Computed values

monoclinic La₂ScTiO₆ (space group #14) | GGA-PBEsol | lowest Γ-point phonon frequency excluding acoustic modes (imaginary reported as negative): 84.79 cm-1
orthorhombic BaSrLa₂V₂O₈ (space group #38) | r²SCAN | net magnetization: 0.29 μ_B/atom
lithium niobate-type MgTiO₃, Zn_Mg defect, 1 in 8 | HSE | calculated largest spacing between adjacent energy levels near the Fermi level: 5.051 eV | calculated energy separation between the highest filled and lowest empty states: 5.051 eV [experiment: undoped MgTiO3 (geikielite, R-3): band gap 3.7 eV]
tetragonal ScHfIr₂ (space group #123), (110) face, 6.6 Å film | HISS | density of states within about 0.2 eV of the Fermi energy: 0.514 states/eV per atom
tetragonal BaAg₂Al₂ (space group #139) | r²SCAN | E_f: -0.22 eV/atom
monoclinic Cs₄CrSeS₃ (space group #8) | r²SCAN (remark: doubtful) | reciprocal of the direction-averaged inverse hole effective mass: 2.342 m_0
tetragonal Gd₂CoAl₄Ge₂ (space group #139), (101) face, 8.0 Å film | HSE | density of states within about 0.2 eV of the Fermi energy: 0.218 states/eV per atom | spin polarization near the Fermi level: 23.46 % | max. atomic spin moment m_s: 7.199 μ_B
In5N2PAs2 (space group Imm2), neutral In vacancy (next to 3 N), 30-atom cell, from the pure elements | vdW-DF2 (remark: doubtful: it includes the strain energy of another functional's geometry) | energy of formation: 3.09 eV
monoclinic CaYAgS₃ (space group #11), (100) face, 14.6 Å film | MACE-MPA-0 (machine-learned potential) | γ_surf: 0.78 J m⁻²
rhombohedral ordered CdS₀.₅Te₀.₅ (space group #160), (112̄0) face, 6.5 Å film | GGA-PBEsol | ionization potential (IP): 5.51 eV
Mn2IrCo2PtAl2 (space group P-4m2), Zn substituting for Ir, 1 in 4 | r²SCAN | density of states within about 0.4 eV of the Fermi energy: 0.333 states/eV per atom | spin polarization near the Fermi level: 33.26 % | total spin magnetic moment of the cell: 38.85 μ_B | max. atomic spin moment m_s: 3.517 μ_B
tetragonal Ir₂PdGa₃ (space group #123), (110) face, 8.2 Å film | HSE | work function Φ: 4.91 eV
tetragonal Pd₉CuZn₂ (space group #123), Ga_Zn defect, 1 in 8 | r²SCAN+SOC | density of states within about 0.4 eV of the Fermi energy: 0.802 states/eV per atom
orthorhombic Au₂Sn₂Sb (space group #36), (010) face, 12.6 Å film | r²SCAN | work function Φ: 4.43 eV
cubic VRuCoGa (space group #216), (110) face, 4.1 Å film | GGA-PBEsol | work function Φ: 4.70 eV
tetragonal Ca₄Mg (space group #114), (110) face, 9.9 Å film | vdW-DF2 (remark: doubtful) | density of states within about 0.2 eV of the Fermi energy: 1.152 states/eV per atom
Pt3Au (space group Pmmm), (110) surface, 11.4 Å film | r²SCAN | average nearest-neighbor distance: 2.761 Å | slab thickness between the outermost nuclei: 9.577 Å | minimum distance between any two atoms: 2.725 Å
In₆Ga₂TeSe₇, Cd_In defect (site 3 of 6) in a sheet, 1 in 12 | HSE | calculated largest spacing between adjacent energy levels near the Fermi level: 1.250 eV | calculated energy separation between the highest filled and lowest empty states: 0.690 eV | total spin magnetic moment of the cell: 1 μ_B | max. atomic spin moment m_s: 0.155 μ_B
rhombohedral HfNi₄Al₃ (space group #166), Cd_Al defect (8-fold site), 1 in 12 | SOGGA | energy of substitution: 1.39 eV
tetragonal SrAg₂GaGe (space group #107), neutral Geᵢ defect, 25-atom cell | r²SCAN | maximum atomic displacement in the host lattice: 2.347 Å
monoclinic Ta₅WC₆ (space group #12), Si_C defect (next to 4 Ta and 2 W), 1 in 18 | HSE | density of states within about 0.4 eV of the Fermi energy: 0.290 states/eV per atom
rhombohedral Co₃CuS₈ (space group #148) | HISS | density of states within about 0.4 eV of the Fermi energy: 0.270 states/eV per atom
rhombohedral Pb₂ZrNbO₆ (space group #160) | HSE | density of states within about 0.4 eV of the Fermi energy: 0.335 states/eV per atom
stannite Cu₂ZnGeS₄ (space group #121), vanadium substitutional on germanium, 1 in 4 | r²SCAN+rVV10 (remark: doubtful: it includes the strain energy of another functional's geometry) | energy of substitution: -1.39 eV